Simulation summary

Compound & Case & Functional & Remark & Result \\
\hline
isolated system of one neutral antimony atom and one neutral osmium atom & state: lowest found, ratio: interaction energy / unscreened nuclear repulsion energy & scalar-relativistic r²SCAN & not checked against measurements; lacks spin-orbit coupling, which matters here & screening function at r = 1.8 Å 0.000181; screening function at r = 2 Å -1.6e-05; screening function at r = 2.2 Å -9.69e-05 \\
isolated system of one neutral lutetium atom and one neutral platinum atom & state: lowest found, ratio: interaction energy / unscreened nuclear repulsion energy & scalar-relativistic r²SCAN & not checked against measurements; lacks spin-orbit coupling, which matters here & screening function at r = 1.1 Å 0.00229; screening function at r = 1.2 Å 0.00152; screening function at r = 1.3 Å 0.000991; screening function at r = 1.4 Å 0.000627; screening function at r = 1.5 Å 0.000374; screening function at r = 1.6 Å 0.000198 \\